With r²SCAN, we obtain for LaCuZrN2 (space group P21/m) a density of 7.42 g/cm³, an energy above competing phases of 45 meV/atom, a cohesive energy of 5.98 eV/atom and a states at Fermi level of 0.25 per eV per atom.
With r2SCAN+rVV10, we obtain for ScInS2 (space group P2_1/m) a density of 3.97 g/cm³ and a cohesive energy of 4.77 eV/atom.
Calculations on CoI2O9 (space group P-3c1) with r2SCAN+U yield a density of 5.90 g/cm³ and an energy above competing phases of 241 meV/atom.
With r2SCAN+U, we obtain for Sc3WO6 (space group R-3) a density of 5.84 g/cm³ and an energy above competing phases of 108 meV/atom.
Calculations on Au2RuO3 (space group C2/m) with r²SCAN yield a density of 11.03 g/cm³, an energy above competing phases of 246 meV/atom, a cohesive energy of 4.00 eV/atom and a states at Fermi level of 0.30 per eV per atom.
With r²SCAN, we obtain for AgZrO3 (space group P2_1) a density of 6.52 g/cm³.
Calculations on CuSe (space group P4/nmm) with r2SCAN+rVV10 yield a density of 6.28 g/cm³, a cohesive energy of 3.54 eV/atom and a states at Fermi level of 0.677 per eV per atom. Measurements on CuSe (P63/mmc) find a density of 6 g/cm³ and a cohesive energy of 3.12 eV per atom (heats of formation).
With r2SCAN+U+rVV10, we obtain for GaSnF7 (space group R-3) a density of 4.84 g/cm³.